DFT results

tetragonal As2MoNi4 (space group P42/mnm, No. 136), (111) slab, spin polarization neglected by DFT-r2SCAN -> surface energy 1.20 J/m²